Calculated properties

2H-WSe2 in P63/mmc, Mo on W's site, 2H polytype, at the measured lattice, charge 0 by r2SCAN meta-GGA (remark: such values missed their lab check, which had only other elements) => initial-state Se 3d binding-energy shift from the perfect crystal (mean over 6 atoms 2.5 Å from the defect's centre) -0.01 eV, initial-state W 4f binding-energy shift from the perfect crystal (mean over 6 atoms 3.3 Å from the defect's centre) 0.01 eV, initial-state Se 3d binding-energy shift from the perfect crystal (mean over 3 atoms 4.1 Å from the defect's centre) 0.00 eV